| compound | case | method | remark | core-level Si 2p binding-energy shift (relative to the same atom without the defect) [eV] |
|---|---|---|---|---|
| nitrided SiO2 on 4H-SiC(11-20) | Si atom (bonded to 1 H at 1.78 Å and 4 C at 1.90 to 1.95 Å; bonded to the added H; 6.8 Å into the 4H-SiC from the interface) at interstitial H (charge -1; 6.8 Å into the 4H-SiC from the interface) in a stack | r2SCAN ΔSCF on HSE06 geometries | atoms' shifts narrowly missed their lab check; one small model of the interface; the frozen core made Si's shifts 12% too large in test molecules | -0.56 |